Calculated properties

La4As2TeSe [P2/m] was studied in r²SCAN+rVV10, where its shortest La–As bond length equals 3.01 Å, its shortest La–Se bond length equals 3.16 Å and its shortest La–Te bond length equals 3.22 Å.
Hf3Al7 [C2/m] was studied in r2SCAN, where its dNN(Al–Al) equals 2.77 Å and its shortest Hf–Al bond length equals 2.79 Å.
Within r2SCAN, V3Rh2 [I4/mmm] is found to have a shortest V–Rh bond length of 2.51 Å and a dNN(V–V) of 2.56 Å.
Within r²SCAN+rVV10, Sr2LaInSe5 [Cmc21] is found to have a shortest In–Se bond length of 2.52 Å, a shortest La–Se bond length of 2.90 Å and a shortest Sr–Se bond length of 3.17 Å.
Within r²SCAN+rVV10, Cs3TiS3 [P21/c] is found to have a shortest Ti–S bond length of 2.31 Å and a shortest Cs–S bond length of 3.34 Å.
Within r2SCAN, Pd4AuSe8 [F-43m] is found to have a shortest Pd–Se bond length of 2.51 Å and a shortest Au–Se bond length of 2.54 Å.
Within r2SCAN, NaBa4B10O18BrF2 [P21/c] is found to have a shortest B–O bond length of 1.35 Å, a shortest Na–F bond length of 2.26 Å, a shortest Ba–F bond length of 2.61 Å, a shortest Ba–O bond length of 2.66 Å and a shortest Ba–Br bond length of 3.33 Å.
Within r2SCAN, MgRh4Zn2Ge [P4/mmm] is found to have a shortest Rh–Ge bond length of 2.57 Å, a shortest Rh–Zn bond length of 2.57 Å and a shortest Mg–Rh bond length of 2.65 Å.
Within r²SCAN+rVV10, C20H20CoN6O10 [P-1] is found to have a dNN(C–C) of 1.36 Å and a shortest Co–N bond length of 2.06 Å.
Ba3ZnIrO6 [C2/c] was studied in r2SCAN, where its shortest Ir–O bond length equals 2.00 Å, its shortest Zn–O bond length equals 2.04 Å and its shortest Ba–O bond length equals 2.58 Å.
Within r²SCAN+rVV10, Cs2YCuBr6 [Fm-3m] is found to have a shortest Cu–Br bond length of 2.66 Å, a shortest Y–Br bond length of 2.78 Å and a shortest Cs–Br bond length of 3.84 Å.
Within r²SCAN+rVV10, Tl2ThSnTe4 [P2/m] is found to have a shortest Th–Te bond length of 3.11 Å, a shortest Sn–Te bond length of 3.17 Å and a shortest Tl–Te bond length of 3.41 Å.
Within r2SCAN, FrTl(SeO4)2 [R-3] is found to have a shortest Se–O bond length of 1.62 Å, a shortest Tl–O bond length of 2.25 Å and a shortest Fr–O bond length of 3.22 Å.
Within r2SCAN, Na3TlY2O6 [C2/m] is found to have a shortest Y–O bond length of 2.28 Å, a shortest Tl–O bond length of 2.33 Å and a shortest Na–O bond length of 2.46 Å.
Li(H2Se)(SeH) [C2/m] was studied in r²SCAN+rVV10, where its shortest H–Se bond length equals 1.47 Å and its shortest Li–Se bond length equals 2.56 Å.
NbIr [P21/m] was studied in r2SCAN, where its shortest Nb–Ir bond length equals 2.62 Å.
Within r2SCAN, CaNiPdSi2 [I-4m2] is found to have a shortest Ni–Si bond length of 2.38 Å, a shortest Pd–Si bond length of 2.38 Å and a shortest Ca–Si bond length of 3.13 Å.
SrAuSbTe3 [P21/m] was studied in r²SCAN+rVV10, where its dNN(Au–Au) equals 2.85 Å, its shortest Au–Te bond length equals 2.87 Å, its shortest Sb–Te bond length equals 2.99 Å and its shortest Sr–Te bond length equals 3.36 Å.
Within r2SCAN, AgCu2SbSe4 [I-42m] is found to have a shortest Cu–Se bond length of 2.41 Å, a shortest Sb–Se bond length of 2.58 Å and a shortest Ag–Se bond length of 2.64 Å.
Within r2SCAN, LiZnVO4 [Imma] is found to have a shortest V–O bond length of 1.70 Å, a shortest Li–O bond length of 2.05 Å and a shortest Zn–O bond length of 2.08 Å.
Ca2Ni5Cu5 [Pmmm] was studied in r2SCAN, where its shortest Ni–Cu bond length equals 2.42 Å, its dNN(Cu–Cu) equals 2.47 Å and its shortest Ca–Cu bond length equals 2.81 Å.
Within r2SCAN, Li2HgPb [P4/mmm] is found to have a shortest Li–Hg bond length of 2.87 Å and a shortest Li–Pb bond length of 3.06 Å.
FrFe2Cl6 [C2] was studied in r²SCAN+U+rVV10, where its shortest Fe–Cl bond length equals 2.17 Å and its shortest Fr–Cl bond length equals 3.47 Å.
K3PH6 [Cmc21] was studied in r2SCAN, where its dNN(H–H) equals 0.75 Å, its shortest P–H bond length equals 1.42 Å and its shortest K–H bond length equals 2.67 Å.